Computed values

Nb5IrRh4 (P4/mmm), (101) surface, 11.2 Å film
functional: EV93
E_vac − EF: 3.55 eV

AuCu4Sn (F-43m, No. 216), Si substitutional on Sn, 1 in 4
functional: r2SCAN+SOC
mean density of states in a window of roughly ±0.4 eV centred on EF: 0.330 states/eV per atom

Y5SiSe4 (I4/m, No. 87), neutral Se vacancy, 30-atom cell
functional: r2SCAN meta-GGA
mean density of states in a window of roughly ±0.4 eV centred on EF: 0.412 states/eV per atom

Ca2PbBr6 (C2/m, No. 12), sheet, 2 layers
functional: r2SCAN+D3(BJ)
directional harmonic mean hole mass ⟨1/mh*⟩⁻¹: 2.113 m₀